{"formula": "gaseous IrCl(OH)⁺", "case": "singlet, cation of: chloro(hydroxo)iridium", "xc": "B2GP-PLYP-D3(BJ)//ωB97X-D3(BJ)", "remark": "a ground state's spin is unsure", "singlet–triplet electronic energy gap (E_T − E_S) [eV]": 0.04, "E_elec(quintet) − E_elec(singlet) [eV]": 0.05}
{"formula": "InGaZnO4", "sg": "P2/m", "case": "V_{In}–Sn_{In}, Ga and Zn ordered in rows, charge -1, spin 1/2, on the In site with 6 O at a mean 2.19 Å and the In site with 6 O at a mean 2.19 Å, about C1 symmetry, nucleus: Ga with 5 O at 1.87 to 2.16 Å, 4.8 Å from the atom with the most spin", "xc": "PBEsol on HSE06 geometries", "⁶⁹Ga quadrupole coupling constant [MHz]": 7.25, "site spin magnetisation (Voronoi-cell integration) [electrons]": 0.000}
{"formula": "Al-doped monoclinic HfO2 (P21/c) with Al on 12.5% of cation sites and charge-compensating vacancies on 3.12% of O sites", "case": "fully relaxed Hf28Al4O62 supercell, one special quasi-random structure", "xc": "LDA", "remark": "not checked against measurements", "direction-averaged optical permittivity": 4.82}
{"formula": "the reaction CHOH* → CH* + OH* on Ni-terminated δ-Ni2Si(100) (axes b < a < c)", "xc": "rev-vdW-DF2", "remark": "not checked against measurements", "reaction energy for separately adsorbed reactants and products [eV]": -0.72}
{"formula": "TiN", "sg": "Fm-3m", "case": "interstitial Cl, another low site, Cl takes a site of N and pushes that atom out, Cl next to 6 Ti and 10 N, host N displaced off the lattice sites, 0.13 Å from the nearest ideal N site", "xc": "PBEsol on rescaled r²SCAN geometries", "remark": "not checked against measurements; the small cell strains the interstitial, raising its energy", "E − E_ref (no ZPE, ref. = most stable site in r2SCAN, with Cl adjacent to 6 Ti + 6 N and host N moved off-lattice) [eV]": 0.15}
{"formula": "cyclo[CH(SiCl2)CHCHCHCH]* → cyclo[CH(SiCl)CHCHCHCH]* + Cl* on Si-terminated RhSi(011) (MnP type, b < a < c)", "xc": "rev-vdW-DF2", "breaking Cl-Si bond distance at the TS [Å]": 2.98, "ν‡ (magnitude of the imaginary frequency, fixed slab) [cm^-1]": 42, "q_Bader(ads) at the TS [e]": -1.33, "ΔE_ZPE‡ for the forward reaction [eV]": -0.03}
{"formula": "Rh", "sg": "Fm-3m", "case": "step along [011] on the (100) surface, unreconstructed, one layer high, from the vicinal (11 -1 1) surface with terraces 14.7 Å wide", "xc": "RPBE on rescaled PBEsol geometries", "remark": "the same calculation in r2SCAN+rVV10 missed its lab check", "formation energy per step-edge period [meV]": 165, "step line energy [meV/Å]": 60.7}
{"formula": "β-SiC", "case": "O_{C}–O_{C}, lowest-energy structure taken separately for each charge", "xc": "HSE06", "remark": "not checked against measurements", "formation energy change ΔE_form at the VBM for defect charge +2 and a -1.5% hydrostatic change in cell volume [meV]": 24, "formation energy change ΔE_form at the VBM for defect charge +2 and a +1.5% hydrostatic change in cell volume [meV]": -28, "change in defect formation energy at -2% biaxial strain in the (001) plane, most favorable orientation, charge state +2, Fermi level at the VBM [meV]": -56, "change in defect formation energy at +2% biaxial strain in the (001) plane, most favorable orientation, charge state +2, Fermi level at the VBM [meV]": 118, "formation energy at -1% strain under [110] uniaxial stress relative to the unstrained crystal, charge state +2, energetically most favourable orientation, Fermi level at the valence band maximum [meV]": 32, "formation energy at +1% strain under [110] uniaxial stress relative to the unstrained crystal, charge state +2, energetically most favourable orientation, Fermi level at the valence band maximum [meV]": -113}
{"formula": "monoclinic (P21/c) Hf0.5Zr0.5O2 with La on 6.25% and Al on 6.25% of cation sites and compensating vacancies on 3.12% of O sites", "case": "fully relaxed Hf14Zr14La2Al2O62 supercell, one special quasi-random structure", "xc": "HSE06", "one third of the trace of the static dielectric tensor at fixed strain": 19.7, "lowest principal static dielectric constant at constant strain": 17.4, "middle eigenvalue of the static dielectric tensor at fixed strain": 19.2, "maximum principal value of the clamped static dielectric tensor (constant strain)": 22.4}
{"formula": "monoclinic ZrO2", "case": "Ru_{Zr}", "xc": "HSE06", "zero-phonon line (ZPL) for hole capture at q = -1 [eV]": 2.75, "relaxation energy for hole capture in charge state -1 [eV]": 0.83, "mean energy of the phonons coupled to hole capture by a centre of charge -1 [meV]": 72, "lower bound on the HR factor for hole capture at charge -1": 11.5, "classical barrier for nonradiative hole capture in charge state -1 [eV]": 1.11, "emission maximum assuming radiative hole capture by a center of charge -1 [eV]": 1.92}
{"formula": "Al3Sc", "sg": "Pm-3m", "case": "Ru_{Sc}, rich limits from the elemental reference phases or the onset of spontaneous vacancy formation, neglecting secondary compound phases", "xc": "r²SCAN", "remark": "not checked against measurements", "Ru impurity formation energy in the Al-rich limit, referenced to bulk Ru [eV]": -0.41, "Ru impurity formation energy in the Sc-rich limit, referenced to bulk Ru [eV]": 1.55}
{"formula": "H interstitial in amorphous In-Ga-O (In:Ga = 1:2)", "case": "Fermi level at the conduction band edge, relative to ½H2", "xc": "DD-PBE0", "remark": "a learned potential made the glass; not checked against measurements", "standard deviation of the formation energy over sites, charge state +1 [eV]": 0.29, "standard deviation σ of the site-resolved formation energies at charge -1 (hydridic H only at charge -1) [eV]": 0.29}
{"formula": "an isolated pair of neutral Mo and Ta atoms", "case": "lowest electronic state found, classical scattering by the repulsive part of the potential, Ta striking Mo at rest, by laboratory energy", "xc": "scalar-relativistic r²SCAN", "remark": "not checked against measurements", "nuclear stopping cross section at 289 eV [eV Å²]": 603, "nuclear stopping cross section at 866 eV [eV Å²]": 1240, "nuclear stopping cross section at 2886 eV [eV Å²]": 2460, "nuclear stopping cross section at 8658 eV [eV Å²]": 4150}
{"formula": "TiCl3 adsorbed on Si-terminated C54-TiSi2(111)", "xc": "optB88-vdW//rev-vdW-DF2", "remark": "the same calculation in rev-vdW-DF2 missed its lab check on binding energies", "free energy of adsorption with harmonic vibrational contributions at 200 °C and 10 Pa [eV]": -0.67, "free energy of adsorption with harmonic vibrational contributions at 300 °C and 10 Pa [eV]": -0.41, "free energy of adsorption with harmonic vibrational contributions at 400 °C and 10 Pa [eV]": -0.15}
{"formula": "bilayer ZrSe2 (antiparallel, AbC AcB stacking)", "case": "strain: -2% biaxial, stacking order: bottom → top, anions: uppercase", "xc": "HSE06 on r²SCAN+rVV10 geometries", "remark": "not checked against measurements", "⟨φ⟩_top − ⟨φ⟩_bottom (layer averages of the electrostatic potential at the atoms) [mV]": 58.4}
{"formula": "transition state in the aqueous cleavage of the Al-O bond of [Al(OH)(H2O)4-OH2]²⁺ by water", "case": "3 further explicit waters, in pure water, water exchange; at this point: Al-O breaks", "xc": "B3LYP-D4/C-PCM", "remark": "continuum solvation is poor at so high a charge", "Al–O_LG distance (LG: leaving group) [Å]": 2.917, "abs(ν_imag) [cm^-1]": 83}